{"formula": "C₁₀H₆Tl₂F₄N₄", "sg": "C2/m, monoclinic", "case": "at p = 1 GPa", "xc": "r²SCAN+D3(BJ)", "mean electron mass [electron masses]": 1.85}
{"formula": "LiAgB₂S₄", "sg": "I4̄, tetragonal", "case": "+2.25% shear deformation between [110] and [001]", "xc": "PBEsol+D3(BJ)", "mean electron mass [electron masses]": 0.44}
{"formula": "C9H9NO2", "sg": "P-1", "case": "+2.4% biaxial strain in the (001) plane, other dimensions held", "xc": "r²SCAN+D3(BJ)", "mean electron mass [electron masses]": 1.56}
{"formula": "γ-trisilicon tetranitride", "sg": "Fd3̄m, cubic", "case": "+0.8% axial strain in the [110] direction", "xc": "DFT (r2SCAN)", "mean electron mass [electron masses]": 0.38, "lab value": "Si3N4 (amorphous): electron mass 0.5 m_e (film, approximate value)"}
{"formula": "C3H20N4O10", "sg": "Fmm2", "case": "at 3 GPa", "xc": "r²SCAN+D3(BJ)", "mean electron mass [electron masses]": 0.64}
{"formula": "Mg₄ZnSSe₄", "sg": "P1, triclinic", "xc": "GLLB-SC", "mean electron mass [electron masses]": 0.24}
{"formula": "Al₃AuO₆", "sg": "P1̄, triclinic", "xc": "DFT (PBEsol)", "mean electron mass [electron masses]": 2.04}
{"formula": "Ba₂HfSe₄", "sg": "P2₁/m, monoclinic", "xc": "DFT (r2SCAN)", "mean electron mass [electron masses]": 0.65}
{"formula": "Mg₃Cd₂ZnO₆", "sg": "P3m1, trigonal", "xc": "MGGAC", "mean electron mass [electron masses]": 0.36}
{"formula": "Mg₂AgAlS₄", "sg": "Aem2, orthorhombic", "xc": "DFT (r2SCAN)", "mean electron mass [electron masses]": 0.26}
{"formula": "C₂Br₃N", "sg": "Cmc2₁, orthorhombic", "case": "at p = 3 GPa", "xc": "HISS", "mean electron mass [electron masses]": 1.07}
{"formula": "C₃₂H₂₂Br₂O₂", "sg": "P1̄, triclinic", "case": "at p = 2 GPa", "xc": "vdW-DF-cx", "remark": "doubtful", "mean electron mass [electron masses]": 4.42}